Calculated properties

| Compound | Case | Theory | Remark | Nuclear quadrupole coupling constant C_Q of ¹⁷O [MHz] | EFG asymmetry parameter η |
|---|---|---|---|---|---|
| InGaZnO₄ in a low-density amorphous state at 5.53 g/cm³ | O atom (bonded to 2 Ga and 1 Zn; 3.60 Å from the defect) at an O vacancy (charge 0; the missing O was bonded to 1 Ga and 2 Zn; nearest metals Zn at 1.7 Å, Ga at 1.9 Å, Zn at 2.5 Å, Zn at 3.3 Å and Ga at 3.8 Å) | r²SCAN | such values missed their lab check; a learned potential made the glass; it may ionize in a larger cell | 4.98 | 0.25 |